Simulation summary

Within DFT-PBEsol, Co4NiPd8Pt3 [R3m, #160] is found to have a volume of 13.5 Å³/atom.
ordered PdGe0.5Si0.5 [P2_1, #4] was studied in DFT-HSE06, where its density of states within about 0.2 eV of the Fermi level equals 0.220 states/eV per atom.
Within DFT-HSE06, Bi substituting for Ge in CuAl2-type iron digermanide (on 1 of 16 sublattice sites) is found to have a density of states within about 0.4 eV of the Fermi level of 0.280 states/eV per atom, a spin polarisation near the Fermi level of 19.24 %, a net spin moment of the cell of 18.93 μB and a largest spin moment on one atom of 2.836 μB.
Y substituting for Lu in Sr2LuBiO6 [P21/c] (1 in 4) was studied in r2SCAN+D3(BJ), where its calculated widest gap near the Fermi level equals 2.558 eV and its calculated gap between filled and empty levels equals 2.558 eV.
NiO6SbSr2 [Fm-3m, #225] was studied in DFT-r2SCAN, where its bulk modulus equals 168 GPa.
Ag2CuTaTe4 [P-42m, #111] was studied in DFT (LDA), where its calculated widest gap near the Fermi level equals 1.110 eV and its calculated gap between filled and empty levels equals 1.110 eV.
Within SOGGA, a neutral Ir vacancy (site 2 of 2) in Ir6TaW [P4/mmm, #123] (32-atom supercell, elemental reference states) (remark: doubtful: it includes the strain energy of another functional's geometry) is found to have a formation energy of 3.38 eV.
Si8C2Sn3Ge3 [C2] was studied in PET-OMAD-S (machine-learned potential), where its bulk modulus equals 81 GPa.
Sb substituting for Se (site 2 of 2) in 4Hb-tantalum diselenide [P6_3/mmc, #194] (on 1 of 32 sublattice sites) was studied in r2SCAN+SOC (remark: doubtful: the cells may differ in a second way, such as a distortion that only some of them made, so their differences needn't come from the stated change), where its density of states within about 0.4 eV of the Fermi level equals 0.513 states/eV per atom.
Cu substituting for Fe in Al2Fe3Ge [P6_3/mmc, #194] (on 1 of 18 sublattice sites) was studied in DFT-r2SCAN, where its substitution energy equals 0.39 eV.
Within DFT (LDA), Cu substituting for Co in C2Ca2CoN2 [C2/c, #15] (on 1 of 4 sublattice sites) is found to have a density of states within about 0.4 eV of the Fermi level of 0.245 states/eV per atom.
Within DFT-PBEsol, Ga substituting for Pb in AgCsF6Pb [P312, #149] (x_Ga = 25%) is found to have a calculated widest gap near the Fermi level of 2.521 eV and a calculated gap between filled and empty levels of 0.000 eV.
BaBi2B2O7 [R32] was studied in DFT-HSE06, where its mean electron effective mass equals 0.58 m_e.
P substituting for Te (site 1 of 4) in Cd5Hg3Se4Te4 [Pm] (1 in 8) was studied in DFT-PBEsol, where its substitution energy equals 1.41 eV.
An atomically thin sheet of Cl2GeY2 [R-3m, #166] (1-layer slab) was studied in SevenNet-0+D3(BJ) (machine-learned potential), where its formation energy equals -1.75 eV/atom.
Within optB86b-vdW, Al4In2P3Sb3 [P3m1, #156] is found to have a calculated gap between filled and empty levels of 0.000 eV.